Cs<sub>2</sub>PbSnCl<sub>6</sub> [P4/m], uniaxial ε_[110] = -3%, ε<sub>⊥</sub> = 0
functional: PBEsol
harmonic mean of the directional hole effective masses: 0.168 m_e
strain energy per atom: 4.921 meV/atom
uniaxial stress σ (positive in tension): -1.340 GPa